Calculated properties

With r²SCAN+rVV10, we obtain for WNbAl10 [P312] a density of electronic states g(E) within roughly 0.4 eV on either side of the Fermi level of 0.368 states/eV per atom.
Calculations on Cs2Ag2ThS4 [C2/m] with HSE06 hybrid DFT yield a calculated band-gap energy of 2.40 eV.
Calculations on cubic CaSiO3 perovskite [Pm-3m] (ε_[001] = -1%, uniaxial) with rigid-ion Morse (force field) (remark: without LO-TO splitting) yield a highest-frequency Γ mode without LO–TO splitting of 831 cm-1.
Calculations on CdBr2 [Fm-3m] with HSE06 hybrid DFT yield a volumetric mass density of 5.387 g/cm³, a mean distance to the closest neighbouring atom of 3.009 angstrom, a unit cell dimension a of 6.950 angstrom and a mean Cd-site bond distance (CN = 8) of 3.009 angstrom. Experiment gives CdBr2 (C19, R-3m) a density of 5.192 g/cm³.
With HSE06 hybrid DFT, we obtain for TiAuZnAl [Pmmm] a ΔHf of -0.38 eV atom⁻¹.
With PET-OMAD-S (machine-learned potential), we obtain for SrCa3Sb4N4 [Cm] a Voigt–Reuss–Hill shear modulus of 31.38 GPa, a Hill-averaged Young's modulus of 78.69 GPa, a max. Γ phonon freq. (computed cell) of 642.4 cm-1, an energy of mixing ΔE_mix (reference states: CaSbN and SrSbN, both in space group P21/m) of 9.474 meV atom⁻¹, a Poisson's ratio (Hill) of 0.254 and a polycrystalline longitudinal sound velocity of 4.376 km s⁻¹.
Calculations on Pb2SiS4 [P21/m] with DSH yield a calculated band-gap energy of 2.89 eV.
With r2SCAN meta-GGA, we obtain for Zn2Cd2SeS3 [P1] a calculated band-gap energy of 1.62 eV.
With r²SCAN-L, we obtain for AgScSO5 [C2/c] a V/N of 13.1 Å³ per atom.
With HSE06 hybrid DFT, we obtain for Rb4SnP2 [R-3m] a ΔHf of -0.09 eV atom⁻¹.
Calculations on YCuTe2 [P3m1] with DFT (PBEsol) yield a V/N of 27.1 Å³ per atom.
With HSE06 hybrid DFT, we obtain for TiPt4Al [Cmmm] (+3% (001) biaxial strain) a calculated band-gap energy of 0.00 eV.
With HSE06+D3(BJ), we obtain for HfZrSn2Se4Te4 [C2/m] a V/N of 26.2 Å³ per atom.
Calculations on AgMgBO3 [P-1] with r2SCAN meta-GGA yield a volumetric mass density of 4.803 g/cm³, a mean distance to the closest neighbouring atom of 1.628 angstrom, a unit cell dimension a of 5.400 angstrom, a length of lattice vector b of 5.418 angstrom, a c of 5.898 angstrom and a mean Ag-site bond distance (CN = 4) of 2.388 angstrom.
Calculations on MoZn2Al [P4/mmm] (+4.5% shear strain between [100] and [001]) with HISS yield a density of electronic states g(E) within roughly 0.2 eV on either side of the Fermi level of 0.332 states/eV per atom, an average vF of 5.997 10⁵ m/s, a ΔE vs. the undeformed cell of 11.16 meV atom⁻¹ and a shear stress component of 5.581 GPa.
With HSE06 hybrid DFT, we obtain for NbV3Au4 [I4/mmm] a calculated band-gap energy of 0.00 eV.